(CO2)(SO2F2) (P-421m), (001) face; r2SCAN+rVV10; ionization potential 7.44 eV